DFT results

r2SCAN+rVV10 predicts that the reaction C8H17S* → C8H16 + SH* at a full inhibitor layer of 1-octanethiol (bound by OctSH + OH* → C8H17S* + H2O; 4.5 per nm²) on amorphous Al2O3 surface bearing 7.2 OH groups per nm² (1.11 nm² supercell) (remark: one patch of a glass that a learned potential made; the slab has a lower form) has a r(H–S) for the bond formed, product structure of 1.36 Å.